Simulation summary

Q: What does RPBE give for F diffusion along the Σ11 (113)[1-10] symmetric tilt grain boundary in fcc Rh (remark: the same calculation in r2SCAN missed its lab check)?
A: The migration barrier of the pair of substitutional F and a vacancy on Rh sites (along [1-10]) is 1.34 eV, the migration barrier of the pair of substitutional F and a vacancy on Rh sites (along [33-2]) is 1.86 eV, the migration barrier of the interstitial F (along [1-10]) is 0.21 eV and the migration barrier of the interstitial F (along [33-2]) is 0.71 eV.